With DFT-r2SCAN, we obtain for monoclinic Y3ScGeBiTe2 (Pm) a D_calc of 6.247 g/cm³, a nearest-neighbor distance averaged over all atoms of 2.934 angstrom, a cell length a of 7.456 angstrom, a b-axis length of 4.286 angstrom, a unit-cell edge length c of 7.457 angstrom and an angle between the a and c axes of the conventional cell of 108.8 deg.